Calculated properties

G0W0 with spin-orbit coupling gives hafnium oxide (HfO2) (space group P42/nmc) a calculated energy gap of 6.78 eV. As measured, HfO2 (amorphous) has a band gap of 5.7 eV (electron energy loss spectroscopy).

HSE06 predicts that potassium tantalum sulfide (K3TaS4) (space group Pnma) has a calculated energy gap of 3.73 eV.

HSE06 predicts that neodymium copper sulfide (NdCuS2) (space group P21/c) (remark: 4f levels left out) has a calculated energy gap of 2.06 eV.

HSE06+D3 predicts that bismuth telluride (Bi2Te3) (space group R-3m) has a calculated energy gap of 0.63 eV. In the lab, it shows a band gap of 0.13 eV (298 K).